GeSi2N4 (P2_1/m), ε_biax = -1% in the (001) plane | PBEsol (remark: doubtful) | effective mass of electrons 0.44 m_0